DFT results

* MgZr2Ga (space group P4/mmm): r²SCAN R at λ = 450 nm 50 %, R at λ = 550 nm 49 %, R at λ = 633 nm 51 %, R at λ = 650 nm 51 %
* Hf6InZr (space group Amm2, no. 38): r²SCAN R at λ = 450 nm 49 %, R at λ = 550 nm 62 %, R at λ = 633 nm 58 %, R at λ = 650 nm 57 %